Computed values

With r²SCAN+rVV10 on rev-vdW-DF2 geometries, we obtain for an ordered monolayer of the thiol C18H38S (R-SH → RS* + H*, R = octadecyl, H* on a surface anion) on bare anatase TiO2(101) (2.58 molecules per nm², 1 per cell) (remark: this kind of calculation missed its lab check; such changes were mostly too negative; protons moved, so the layer isn't quite the equation's product) a ΔΦ (vacuum level shift, no band bending) of -1.32 eV.